First-principles data

| Crystal | Symmetry | System | Method | Result | experiment |
|---|---|---|---|---|---|
| Rb2Mg17Te18 | P-4m2 | - | r2SCAN+rVV10 | volume 33.9 Å³/atom | - |
| Cu14Al14TeS27 | No. 6 | spin-restricted | DFT-r2SCAN | density 3.60 g/cm³; cohesive energy 4.26 eV/atom | - |
| Ni2RuW3O12 | No. 35 | - | DFT-r2SCAN | largest atomic moment 1.59 μB; magnetisation 0.00 T; size of the spin polarisation at Fermi level 0.00 %; lead of parallel spins over the best other order -9 meV per magnetic atom | - |
| Li2CaO2 | P63/mmc | - | r2SCAN+rVV10 | density 2.40 g/cm³; cohesive energy 4.56 eV/atom | - |
| TaZnGa2 | No. 65 | - | DFT-r2SCAN | shear modulus 71 GPa; Young's modulus 183 GPa | - |
| SiC | No. 58 | - | DFT-HSE06 | calculated band gap 3.23 eV | SiC (phase not stated): band gap = 2.3 eV (298 K, one of two polymorphs) |
| Mg2SeS | P-6m2 | - | r2SCAN+rVV10 | shear modulus 43 GPa; Young's modulus 109 GPa | - |
| CdPa2O6 | No. 162 | - | DFT-HSE06 | calculated least direct gap 4.85 eV; calculated band gap with spin-orbit coupling 4.33 eV; density 8.07 g/cm³; energy above competing phases 163 meV/atom | - |
| MoTeO6 | No. 148 | - | DFT-r2SCAN | volume 12.1 Å³/atom | - |
| MgSnAs2 | Pna21 | - | DFT-HSE06 | calculated band gap 1.38 eV | - |
| ZnGa5HfN7 | No. 21 | - | DFT-r2SCAN | bulk modulus 185 GPa | - |
| Hg9Se | No. 2 | - | r2SCAN+rVV10 | calculated band gap 0.00 eV | - |